PBEsol predicts that manganese substituted for silicon at the (111) twin boundary in MnP-structured NiSi (areal solute density 0.88 atoms/nm²) (remark: not checked against measurements; the solute's site lies off the boundary plane) has a segregation energy relative to the equivalent site in bulk NiSi (negative if bound), most stable site of -0.07 eV.